{"formula": "Cd4TlBiAs4", "sg": "P2/m, monoclinic", "xc": "r2SCAN+rVV10", "compression modulus [GPa]": 54}
{"formula": "LiMn2Ga", "sg": "Fm-3m, cubic", "xc": "r²SCAN", "crystallographic density Dx [g/cm3]": 5.40, "atomisation energy per atom [eV atom⁻¹]": 2.92, "density of states at the Fermi level [per eV per atom]": 0.158}
{"formula": "Ag4Cu5O10", "sg": "C2/m, monoclinic", "xc": "r²SCAN", "remark": "the magnetic order is undecided", "maximum on-site magnetic moment [μ_B]": 0.95, "volume magnetization μ0M [T]": 0.10, "modulus of the electron spin polarization P(EF) [%]": 19, "min(E_non-FM) − EFM [meV per magnetic atom]": -1}
{"formula": "Ti12Cr12C5", "sg": "F-43m, cubic", "case": "(110)-oriented surface", "xc": "r²SCAN", "vacuum work function [eV]": 3.86}
{"formula": "InSnBSe5", "sg": "P-1", "xc": "r2SCAN+rVV10", "formation energy [eV atom⁻¹]": -0.38}
{"formula": "Ni3GeS5", "sg": "P21/c, monoclinic", "xc": "r2SCAN+rVV10", "crystallographic density Dx [g/cm3]": 4.57, "decomposition energy (negative if stable) [meV atom⁻¹]": 121, "atomisation energy per atom [eV atom⁻¹]": 4.15, "density of states at the Fermi level [per eV per atom]": 0.38}
{"formula": "Ge2S4F", "sg": "P21/c, monoclinic", "xc": "r²SCAN", "volume per atom [Å^3/atom]": 25.1}
{"formula": "MgSn2O5", "sg": "Pm, monoclinic", "case": "nonmagnetic calculation", "xc": "r2SCAN+U+rVV10", "volume per atom [Å^3/atom]": 11.4}
{"formula": "SiB5C", "sg": "Cm, monoclinic", "xc": "HSE", "calculated lowest direct bandgap [eV]": 3.63}
{"formula": "SnWSe5", "sg": "P1, triclinic", "xc": "r2SCAN+rVV10", "volume per atom [Å^3/atom]": 24.9}
{"formula": "Gd3O4", "sg": "Pnma", "xc": "r2SCAN+rVV10", "formation energy [eV atom⁻¹]": -3.56}
{"formula": "Ca2PbSnTeSe3", "sg": "Pmmm, orthorhombic", "xc": "r2SCAN+rVV10", "crystallographic density Dx [g/cm3]": 5.61, "decomposition energy (negative if stable) [meV atom⁻¹]": 78, "atomisation energy per atom [eV atom⁻¹]": 4.03, "density of states at the Fermi level [per eV per atom]": 0.00}
{"formula": "CuCl2", "sg": "I41/a, tetragonal", "measured": "CuCl2 (C2/m): formation enthalpy -220.1 kJ/mol (298 K)", "xc": "r2SCAN+U", "formation energy [eV atom⁻¹]": -0.72}
{"formula": "RhPd2", "sg": "R-3m, rhombohedral", "xc": "r²SCAN", "net magnetization [μB/atom]": 0.00}
{"formula": "V2MoIn", "sg": "Fm-3m", "xc": "r²SCAN", "compression modulus [GPa]": 151}
{"formula": "MnInO(AsO4)", "sg": "P-1, triclinic", "xc": "r2SCAN+U+rVV10", "maximum on-site magnetic moment [μ_B]": 4.19, "volume magnetization μ0M [T]": 0.00, "min(E_non-FM) − EFM [meV per magnetic atom]": -11}
{"formula": "Si13CO28", "sg": "I-4, tetragonal", "xc": "PBE0", "net magnetization [μB/atom]": 0.00}
{"formula": "Cu2ZnO2", "sg": "P212121, orthorhombic", "xc": "r2SCAN+rVV10", "modulus of rigidity (G) [GPa]": 18, "elastic modulus [GPa]": 46}
{"formula": "RbCaVO4", "sg": "P21/m, monoclinic", "xc": "r²SCAN", "calculated lowest direct bandgap [eV]": 4.44}
{"formula": "V5Ru2Pt3", "sg": "P2/m, monoclinic", "xc": "r²SCAN", "maximum on-site magnetic moment [μ_B]": 1.56, "volume magnetization μ0M [T]": 0.02, "modulus of the electron spin polarization P(EF) [%]": 9, "min(E_non-FM) − EFM [meV per magnetic atom]": -117}
{"formula": "CaCr6Sn", "sg": "P21/m, monoclinic", "xc": "r²SCAN", "volume per atom [Å^3/atom]": 17.5}
{"formula": "Fe2Ge2O3Cl8", "sg": "P-3, trigonal", "xc": "r2SCAN+U+rVV10", "net magnetization [μB/atom]": 0.00}
{"formula": "Ca2RuO5", "sg": "C2, monoclinic", "xc": "r²SCAN", "formation energy [eV atom⁻¹]": -2.17}
{"formula": "Ca2Pd2O5", "sg": "Pmc21, orthorhombic", "case": "nonmagnetic calculation", "xc": "r²SCAN", "formation energy [eV atom⁻¹]": -1.76}
{"formula": "BaIr2O5", "sg": "C2/m", "xc": "r²SCAN", "crystallographic density Dx [g/cm3]": 8.89, "decomposition energy (negative if stable) [meV atom⁻¹]": -4, "atomisation energy per atom [eV atom⁻¹]": 5.31, "density of states at the Fermi level [per eV per atom]": 0.22}
{"formula": "V6Fe3B", "sg": "Cmcm, orthorhombic", "xc": "r²SCAN", "calculated band gap Eg [eV]": 0.00}
{"formula": "V5CoGa4", "sg": "P4/m, tetragonal", "xc": "r²SCAN", "volume per atom [Å^3/atom]": 13.6}
{"formula": "BaSrY2S5", "sg": "Cmcm, orthorhombic", "xc": "PET-MAD, harmonic, on a structure that the potential relaxed and DFT didn't", "lowest Γ-point optical phonon frequency from a machine-learned potential (negative if imaginary) [cm-1]": 31, "highest Γ-point phonon frequency without LO-TO splitting (machine-learning potential) [cm-1]": 339, "phonon ω_min over cell-doubling q (ML potential, < 0 if imaginary) [cm-1]": 21, "imaginary soft-mode frequency from an ML potential (most negative value, 0 if none) [cm-1]": 0, "maximum phonon frequency (machine-learning potential) [cm-1]": 339, "mean phonon frequency ⟨ω⟩ (MLIP) [cm-1]": 173}
{"formula": "Ti5VCrBi", "sg": "Amm2, orthorhombic", "xc": "r²SCAN", "modulus of rigidity (G) [GPa]": 45, "elastic modulus [GPa]": 118}
{"formula": "Cu2Ni3O5", "sg": "C2/m, monoclinic", "xc": "r2SCAN+U", "compression modulus [GPa]": 184}
{"formula": "Cr2MnGe", "sg": "Ama2, orthorhombic", "xc": "r²SCAN", "formation energy [eV atom⁻¹]": 0.00}
{"formula": "Co2BeZn", "sg": "P-6m2", "xc": "r²SCAN", "crystallographic density Dx [g/cm3]": 7.44, "decomposition energy (negative if stable) [meV atom⁻¹]": 141, "atomisation energy per atom [eV atom⁻¹]": 3.66, "density of states at the Fermi level [per eV per atom]": 0.70}